DFT results

Within DFT-r2SCAN, rhombohedral Ca$_3$Ag$_8$In (R3m) is found to have an optical dielectric constant (real part, 633 nm) of -13 and an imaginary permittivity ε″ at 633 nm of 9.9.

Within r2SCAN+U, monoclinic K$_2$PuCl$_6$ (C2/m) is found to have an absolute local spin moment on Pu including SOC of 3.68 Bohr magnetons and a total spin magnetization with SOC of 3.86 μB per formula unit.

Within r2SCAN+rVV10, triclinic SbPS (P1) is found to have a shear elastic modulus of 12.7 GPa, an E-modulus of 31.4 GPa, a Poisson's ratio of 0.23, a ρ$_{calc}$ of 3.88 g/cm3, an inverse volume compressibility of 15.1 GPa and an A^U of 4.7.

C21H14N2O2 (P-1) was studied in r2SCAN+rVV10, where its m$_h$* (2° from b) equals 2.2 m₀, its hole mass along an axis tilted 17° from [1$\bar{1}$1] equals 6.3 m₀ and its hole mass along an axis tilted 24° from [10$\bar{1}$] equals 13 m₀.

half-Heusler LuPtSb (F$\bar{4}$3m) was studied in DFT-r2SCAN, where its ⟨V$_{Bader}$⟩(Lu) equals 14.9 Å3, its ⟨V$_{Bader}$⟩(Pt) equals 26.1 Å3 and its ⟨V$_{Bader}$⟩(Sb) equals 27.4 Å3.

Within r2SCAN+U, Ca4ZnFe3Si8O24 (P2) is found to have a Bader partial charge averaged over Ca sites of 1.64 e, a Bader partial charge averaged over Zn sites of 1.43 e, a Bader partial charge averaged over Fe sites of 1.52 e, a Bader partial charge averaged over Si sites of 3.32 e and a Bader partial charge averaged over O sites of -1.63 e.

Within DFT-r2SCAN, BaAg2Sn2 (C2/m) is found to have a reflectance (λ = 450 nm) of 50 %, a reflectance (λ = 550 nm) of 44 %, a reflectance (λ = 633 nm) of 44 % and a reflectance (λ = 650 nm) of 43 %.

La(NO3)3 (P21/c) was studied in DFT-HSE06, where its computed band gap equals 5.31 eV.

tetragonal BaPd$_2$InSb (P4/nmm) was studied in r2SCAN+rVV10, where its V/N equals 24.3 Å³/atom.

Within DFT-r2SCAN, orthorhombic TiTa$_2$B$_4$ (Immm) is found to have a Bader partial charge averaged over Ti sites of 1.54 e, a Bader partial charge averaged over Ta sites of 1.13 e and a Bader partial charge averaged over B sites of -0.95 e.

Within DFT-r2SCAN, orthorhombic DyNiSn (Pnma) is found to have a 400–700 nm absorption cross section per volume of a sphere in water in the small-particle limit of 16 μm²/μm³ and a 700–1350 nm absorption cross section per volume of a sphere in water in the small-particle limit of 6.9 μm²/μm³.

tetragonal Sr$_2$MgAl$_3$Ge$_4$ (P$\bar{4}$m2) was studied in DFT-r2SCAN, where its ⟨V$_{Bader}$⟩(Sr) equals 19.9 Å3, its ⟨V$_{Bader}$⟩(Mg) equals 7.3 Å3, its ⟨V$_{Bader}$⟩(Al) equals 12.3 Å3 and its ⟨V$_{Bader}$⟩(Ge) equals 34.6 Å3.